Si hopping along Si⁰-Si²⁺-O at a Si(001)/SiO2 interface, model A (entry 32: Si-Si 2.36 Å, Si-O-Si 142°)
functional: HSE06 (VASP, on a learned potential's structure, mesh: 2)
energy change in the hop: 0.06 eV